{"formula": "Si dangling bond (backed by three C) with added H near the interface of nitrided SiO2 on the polar faces of 4H-SiC", "case": "0.7 Å into the 4H-SiC from interface 1, the Si face, (0001), of 4H-SiC against nitrided SiO2", "xc": "r²SCAN", "remark": "one site in one model; shallow levels aren't counted; a lower structure may be missing", "stable charge state across the 4H-SiC band gap [e]": 0.00}